DFT results

Task: estimate the ωB97M-V//ωB97X-D3(BJ) result for the reaction of MoO₂F₂ with HI to form MoO₂FI and HF in the gas phase.
Answer: Eckart tunneling correction factor for the highest transition state at 100 °C 1.5, Eckart tunneling correction factor for the highest transition state at 200 °C 1.3, Eckart tunneling correction factor for the highest transition state at 300 °C 1.2 and Eckart tunneling correction factor for the highest transition state at 400 °C 1.1

Task: estimate the rev-vdW-DF2 result for cyclo[CH2CH2CH2CH2CH] adsorbed on Co/Si-terminated CoSi2(110).
Answer: shortest C-Si distance (adsorbate C, surface Si) 1.95 angstrom and max. C-C bond length (adsorbate) 1.55 angstrom

Q: What does HSE06 hybrid DFT give for H interstitial near the GeO₂–Ge(001) interface (0.8 Å into the amorphous GeO2 from interface 1, bonded to 1 O at charge +1, bonded to 1 O at charge -1) (remark: one site in one model; the H stays a proton, with its electrons on the stack's own atoms)?
A: The net spin magnetic moment in charge state 0 is 1 μB, the distance from the H atom to its nearest bonded neighbor, O, in the 0 charge state is 0.968 angstrom, the q_IAO(H), charge state 0 is 0.38 e and the max. Hirshfeld spin per atom (Ge, q = 0) is 0.42 μB.

Task: estimate the r²SCAN-D4/SMD//B3LYP-D4 result for the H₃PO₄-facilitated splitting of the Si–N linkage of Si(OH)₃-N(SiH₃)₂ (a molecular model of silicon nitride) by water in aqueous media (3 further explicit waters, etchant at 1 mol/L, associative path) (remark: this method missed its lab check; in ωB97M-V/SMD it lies below a neighboring minimum, so is no barrier from that side).
Answer: relative free energy of the second transition structure (H transfer) at 25 °C, with the sum of the isolated reactants set to zero 38.7 kJ mol⁻¹ and ΔG(TS3, Si–N cleavage) vs. separated reactants at 25 °C 38.2 kJ mol⁻¹

Task: estimate the ωB97M-V//ωB97X-D3(BJ) result for the gas-phase dissociative ionization e⁻ + Ru(allyl)Br(CO)3 → Ru(allyl)Br(CO)2 + CO⁺ + 2 e⁻ (remark: not checked against measurements).
Answer: thermochemical threshold at 0 K 15.65 eV

Task: estimate the PBEsol + non-self-consistent spin-orbit coupling on rescaled r²SCAN geometries result for an unsupported Ø 0.48 nm nanowire with [110] axial orientation, made of RuSi (Pm3̄m) (6 atoms per repeat, as Ru3Si3, 300 K, current along the wire) (remark: not checked against measurements; gapped, so only thermal carriers conduct and the value is very unsure).
Answer: ballistic conductance 0.440 G₀, ballistic electrical conductance divided by cross-section area 0.190 ×10¹⁵ S/m², ballistic conductance per area normalized to the bulk value 0.441 and electrical conductivity normalized to the bulk value for the same constant relaxation time 0.0913

Q: What does r²SCAN+rVV10 give for one CH4 molecule in methylated silica glass (SiCOH) with three Si atoms for every two methyl groups (simulation cell Si₂₇C₁₈O₄₅H₅₄) (remark: not checked against measurements; the glass is a bond-switching model)?
A: The solution energy at the most stable site (relative to the free gas, negative if bound, median of 5 cells) is -0.26 eV and the incorporation energy with zero-point correction at the most stable site (from the free gas, negative if exothermic, median over 5 cells) is -0.22 eV.

Task: estimate the scalar-relativistic PBE0 result for a pair of neutral Sb and Hg atoms in vacuum (lowest electronic state found, relative to the separate atoms) (remark: not checked against measurements).
Answer: interaction potential at an internuclear distance of 0.4 Å 8788.9 eV, interaction potential at an internuclear distance of 0.45 Å 6145.8 eV, interaction potential at an internuclear distance of 0.5 Å 4453.1 eV, interaction potential at an internuclear distance of 0.6 Å 2505.1 eV, interaction potential at an internuclear distance of 0.7 Å 1452.8 eV and interaction potential at an internuclear distance of 0.8 Å 869.9 eV